Simulation summary

According to SOGGA11, CsIrSe2 (space group P63/mmc) has an average electron effective mass of 0.36 m_e.
According to PBEsol, VPd2Zn (space group Fmmm, no. 69) has a transverse sound velocity vt of the polycrystalline aggregate of 2.664 km/s and a Debye temperature from elastic wave velocities of 369.9 K.
According to LC-ωPBE, Ga4SbAs3 (space group P-43m) has a theoretical direct band gap of 5.123 eV. Experiment gives GaAs0.75Sb0.25 (alloy, F-43m) a band gap of 1.08 eV (film, 300 K, photoemission).
At the r2SCAN level, ScAlPAs (space group P3m1, no. 156) shows an ε(0) of 12.